Simulation summary

formula  space group  functional  DOS within ~0.4 eV of E_F [states/eV per atom]  maximum site-projected spin moment [Bohr magnetons]
rhombohedral intermetallic Zr2IrCo  R-3m, No. 166  OFR2  0.605  1.368